N vacancy near the interface of pseudomorphic Al0.25Ga0.75N on GaN(0001), 4.2 Å deep in GaN from interface 1, the Ga-polar (0001) face of GaN in contact with Al0.25Ga0.75N, 4-fold Ga coordinated | HSE06 hybrid DFT (remark: one site in one model; this method missed its lab check) | ΔQ between the relaxed geometries of charge states +3 and +1: 7.6 amu^½ Å
monoclinic hafnium oxide [#14], substitutional Si on the Hf site, μ_tot(q = -1) = 1 μB, μ_tot(q = -2) = 0 μB | r2SCAN meta-GGA | mass-weighted atomic displacement between the relaxed -1 and -2 charge states: 1.88 amu^½ Å | largest atom displacement on changing charge state, -1/-2: 0.12 Å
4H-SiC [P63mc], Rh on Si's site, on the hexagonal site of Si, net spin 2 μB at charge -1 and 3 μB at charge -2 | HSE06 hybrid DFT | mass-weighted atomic displacement between the relaxed -1 and -2 charge states: 0.65 amu^½ Å | largest atom displacement on changing charge state, -1/-2: 0.08 Å
sapphire (alumina), substitutional P on the O site, μ_tot(q = +7) = 0 μB, μ_tot(q = +6) = 1 μB | r2SCAN meta-GGA (remark: it has rearranged away from the named sites; one charge is never the lowest (negative U); the same atoms are lower as another defect; an unsure charge correction) | mass-weighted atomic displacement between the relaxed +7 and +6 charge states: 2.31 amu^½ Å | largest atom displacement on changing charge state, +7/+6: 0.26 Å
oxygen vacancy (V_O) close to the interface between amorphous Al2O3 and amorphous InGa3Zn2O8, interface 1, depth 3.0 Å into a-Al2O3, 3 aluminum neighbors | HSE06 hybrid DFT (remark: one site in one model; one charge is only metastable; a nearby site is lower; a lower state of another sort isn't counted; a lower structure may be missing; this method missed its lab check; includes rebonding) | ΔQ between the relaxed geometries of charge states +2 and 0: 9.3 amu^½ Å
diamond cubic silicon [#227], Fe-H pair (Fe_i–H_i), M_tot = 2 μ_B at q = +1, M_tot = 3 μ_B at q = 0, metastable state at q = +1 | HSE06 hybrid DFT | mass-weighted atomic displacement between the relaxed +1 and 0 charge states: 1.31 amu^½ Å | largest atom displacement on changing charge state, +1/0: 0.14 Å
an O vacancy near the interface of amorphous Al2O3 on amorphous In3GaZn2O8, 0.6 Å into the amorphous In3GaZn2O8 from interface 2, at a site bonded to 1 Al + 1 Ga + 1 In | HSE06 hybrid DFT (remark: one site in one model; one charge is only metastable; the glass itself may hold the carrier; not converged with the cell's size; a lower structure may be missing; this method missed its lab check; includes rebonding) | ΔQ between the relaxed geometries of charge states +2 and 0: 21.7 amu^½ Å
near-interfacial O_i defect in an a-SiO2/a-InGaZnO4 stack, 1.7 Å into the amorphous InGaZnO4 from interface 2, bonded to 1 O at charge +2, bonded to 1 Ga + 1 In + 1 Zn at charge -2 | HSE06 hybrid DFT (remark: one site in one model; one charge is only metastable; the glass itself may hold the carrier; not converged with the cell's size; this method missed its lab check; includes rebonding) | ΔQ between the relaxed geometries of charge states 0 and -1: 19.2 amu^½ Å
IGZO [#10], oxygen divacancy (V_O–V_O), cation-ordered cell, pair of O sites: 2 Ga + 2 Zn neighbours, average bond length 1.99 Å, and 2 Ga + 2 Zn neighbours, average bond length 1.99 Å, M = 1 μB at charge +1, M = 0 μB at charge 0, metastable structure in charge state +1 | r2SCAN meta-GGA (remark: one charge is never the lowest (negative U)) | mass-weighted atomic displacement between the relaxed +1 and 0 charge states: 6.09 amu^½ Å | largest atom displacement on changing charge state, +1/0: 0.27 Å
alpha-quartz SiO2 [P3221], interstitial F next to interstitial H, net spin 1 μB at charge -1 and 0 μB at charge -2 | HSE06 hybrid DFT (remark: one charge is never the lowest (negative U); the pair isn't bound at some charges) | mass-weighted atomic displacement between the relaxed -1 and -2 charge states: 3.67 amu^½ Å | largest atom displacement on changing charge state, -1/-2: 0.37 Å
an N vacancy near the interface of Si4O5N2 on Si(001), 4.1 Å into the amorphous Si4O5N2 from interface 1, at a site bonded to 3 Si | HSE06 hybrid DFT (remark: one site in one model; the defect moves or rebonds away from this site; includes a wider rearrangement of the stack; this method missed its lab check; includes rebonding) | ΔQ between the relaxed geometries of charge states +1 and -1: 17.9 amu^½ Å
Si vacancy near the SiO2/Si0.75Ge0.25(001) interface (Si0.75Ge0.25 strained to Si), depth 2.0 Å in Si0.75Ge0.25 from interface 2, 4 Si nearest neighbours | HSE06 hybrid DFT (remark: one site in one model; one charge is only metastable; the defect moves or rebonds away from this site; includes a wider rearrangement of the stack; not converged with the cell's size; this method missed its lab check; includes rebonding) | ΔQ between the relaxed geometries of charge states +2 and 0: 28.1 amu^½ Å